We ran HSE06 on Mo_i in monoclinic HfO2 (spin state with total moment 0 μB for defect charge 0 and 1 μB for defect charge -1, metastable form of the defect at charge 0) (remark: a lower electronic state was found; such values missed their lab check) and found that its relaxation energy (charge 0, from the geometry of charge -1) is 1.06 eV, its Huang Rhys factor (charge 0, from the geometry of charge -1) is 35, its effective phonon energy (charge 0, along the 0/-1 configuration coordinate) is 24 meV, its relaxation energy (charge -1, from the geometry of charge 0) is 1.20 eV, its Huang Rhys factor (charge -1, from the geometry of charge 0) is 48 and its effective phonon energy (charge -1, along the 0/-1 configuration coordinate) is 20 meV.